A neutral native hydrogen interstitial in delta-HAlO2 (space group Pmn21) (32-site supercell) was studied in HSE06@PBE (remark: doubtful), where its calculated largest energy gap near the Fermi level equals 3.329 eV.
TiWSe4 (space group P-6m2) was studied in PBE+D3(BJ) (remark: doubtful: the average over energy may be far from the value at the Fermi level itself, and can even change the other way), where its N(E) within ~0.4 eV of E_F equals 0.318 states/eV per atom.